r²SCAN gives a (11-20) slab of BaMoF6 [#148] (film 15.9 angstroms in thickness) a surface energy γ of 0.24 J/m2.
TM gives a (110) slab of Ba3Au2Ge4 [#12] (film 8.3 angstroms in thickness) (remark: doubtful: it includes the strain energy of another functional's geometry) a surface energy γ of 0.76 J/m2.
r²SCAN gives a (010) slab of Ca4AgCuN2 [#38] (film 7.0 angstroms in thickness) a surface energy γ of 1.08 J/m2.
HSE gives a (100) slab of Mg2YIn3 [#65] (film 6.8 angstroms in thickness) (remark: doubtful: it includes the strain energy of another functional's geometry) a surface energy γ of 0.85 J/m2.
vdW-DF3-opt1 gives the (001) surface of Co4GaSe8 [F-43m] (5.0 Å film) (remark: doubtful: it includes the strain energy of another functional's geometry) a surface energy γ of 0.45 J/m2.
HSE gives a (110) slab of YScInAl [#216] (film 5.0 angstroms in thickness) (remark: doubtful: it includes the strain energy of another functional's geometry) a surface energy γ of 1.05 J/m2.
optB88-vdW predicts that the (100) surface of Sr8Ag [I4/mmm] (20.5 Å film) (remark: doubtful: it includes the strain energy of another functional's geometry) has a surface energy γ of 0.40 J/m2.
r2SCAN+D3(BJ) gives a (010) slab of Al6PAs5 [#8] (film 18.0 angstroms in thickness) (remark: doubtful: it includes the strain energy of another functional's geometry) a surface energy γ of 1.02 J/m2.
r2SCAN+rVV10 predicts that a (10-10) slab of Sc3CoIn [#194] (film 5.9 angstroms in thickness) (remark: doubtful: it includes the strain energy of another functional's geometry) has a surface energy γ of 1.24 J/m2.
vdW-DF2 gives the (100) surface of ZrCoGe [P4/nmm] (13.3 Å film) a surface energy γ of 1.54 J/m2.
r2SCAN+SOC gives a (010) slab of Ca3Pt4Si2 [#12] (film 4.2 angstroms in thickness) a surface energy γ of 1.13 J/m2.
HSE gives a (100) slab of Ti4NbN4 [#87] (film 13.3 angstroms in thickness) (remark: doubtful: it includes the strain energy of another functional's geometry) a surface energy γ of 2.38 J/m2.
r²SCAN gives a (10-10) slab of Sc6RuGe2 [#189] (film 6.2 angstroms in thickness) a surface energy γ of 1.30 J/m2.
MACE-MPA-0 (machine-learned potential) gives a (0001) slab of Co3Zn2Ge2 [#166] (film 12.9 angstroms in thickness) a surface energy γ of 1.36 J/m2.
LDA gives a (010) slab of U2SbAsSe2 [#11] (film 8.0 angstroms in thickness) (remark: doubtful: it includes the strain energy of another functional's geometry) a surface energy γ of 1.23 J/m2.
GGA-PBEsol gives a (001) slab of B1 NpS (film 10.8 angstroms in thickness) a surface energy γ of 1.10 J/m2.